Within PBEsol, the point defect Mn_N^0 in Mn6N (space group #12) (28-atom cell) is found to have a DOS near EF (about ±0.4 eV) of 1.135 states/eV per atom. Within PBEsol, the point defect V_Rh^0 (11-fold site) in ZrRh3Ge2 (space group #194) (36-atom cell) is found to have a DOS near EF (about ±0.4 eV) of 0.431 states/eV per atom. The point defect Cd_Ga (site 7 of 7) in Ti5Ga11 (space group #99) (4.55% Cd) was studied in optB88-vdW, where its DOS near EF (about ±0.4 eV) equals 0.420 states/eV per atom. Sn substituting for Ga in Zr4GaC2P (space group P-6m2) (1 in 4) was studied in LDA, where its DOS near EF (about ±0.4 eV) equals 0.395 states/eV per atom. Within r2SCAN, the point defect Al_Ga in MgPd2Ga (space group #194) (1 in 8) is found to have a DOS near EF (about ±0.4 eV) of 0.378 states/eV per atom. Within HSE06, La6Pt4NiAuIn6 (space group #189) is found to have a DOS near EF (about ±0.4 eV) of 0.549 states/eV per atom and a ΔE_mix vs. P-62m La3Pt2NiIn3 and P-62m La3Pt2AuIn3 of -1.205 meV per atom. The point defect Cd_In in LaNi2In (space group #51) (1 in 8) was studied in r2SCAN+SOC, where its DOS near EF (about ±0.4 eV) equals 0.657 states/eV per atom. Cd2Ir2AlSn3 (space group #8) was studied in SOGGA, where its DOS near EF (about ±0.4 eV) equals 0.324 states/eV per atom and its ΔE_mix vs. Cmcm CdIrSn2 and Cmcm CdIrAl2 equals -4.387 meV per atom. A neutral Ru vacancy in Ca3Ru4Ge4 (space group I-43m) (44-atom cell) was studied in LDA, where its DOS near EF (about ±0.4 eV) equals 0.524 states/eV per atom. Ni2Pt2Ag5 (space group #71) was studied in PBEsol, where its DOS near EF (about ±0.4 eV) equals 0.959 states/eV per atom, its electron spin polarization in an energy window around EF equals -22.64 %, its maximum local spin moment equals 0.328 μ_B and its ΔE_mix vs. I4/mmm Ni4Ag5 and I4/mmm Pt4Ag5 equals -24.73 meV per atom. The point defect In_Sn in Au5Ag5Sn2 (space group #12) (1 in 6) was studied in HSE06, where its DOS near EF (about ±0.4 eV) equals 0.245 states/eV per atom. The point defect Cl_Se (site 5 of 5) in ordered Hf0.75Ti0.25Se1.25Te0.75 (space group #156) (5% Cl) was studied in rVV10, where its DOS near EF (about ±0.4 eV) equals 0.377 states/eV per atom. Within r2SCAN, the point defect Co_i^0 in LaYCo2 (space group #38) (28-atom cell) is found to have a DOS near EF (about ±0.4 eV) of 0.877 states/eV per atom, an electron spin polarization in an energy window around EF of -18.94 %, a net spin magnetic moment per cell of 11.02 μ_B and a maximum local spin moment of 1.586 μ_B. Within optB88-vdW, Ta substituting for Y (next to 12 Si) in Y2RhSi3 (space group P63/mmc) (1 in 8) is found to have a DOS near EF (about ±0.4 eV) of 0.321 states/eV per atom. The point defect Mo_Zr (next to 6 Au and 4 Pt) in Zr2PtAu3 (space group #99) (1 in 8) was studied in HSE06, where its DOS near EF (about ±0.4 eV) equals 0.334 states/eV per atom, its electron spin polarization in an energy window around EF equals 15.79 %, its net spin magnetic moment per cell equals 1.788 μ_B and its maximum local spin moment equals 1.640 μ_B. Within PBEsol, the point defect Bi_Sn in VSnO2 (space group #166) (1 in 7) is found to have a DOS near EF (about ±0.4 eV) of 0.719 states/eV per atom, an electron spin polarization in an energy window around EF of 83.42 %, a net spin magnetic moment per cell of 12.94 μ_B and a maximum local spin moment of 1.530 μ_B.